Q: What does HSE06 on r²SCAN geometries give for a Ga atom (bonded to 4 O; 2.72 Å from the defect) at an O vacancy (charge +2; the missing O was bonded to 1 In and 2 Ga; nearest metals Ga at 2.2 Å, In at 2.5 Å, Ga at 2.7 Å, Ga at 3.2 Å and In at 3.7 Å) in a-InGaZnO4 (cooling rate 3 K/ps) (remark: such values missed their lab check; a learned potential made the glass; includes a lasting rearrangement of the glass)?
A: The ⁷¹Ga quadrupole coupling constant (C_Q) is 16.4 MHz.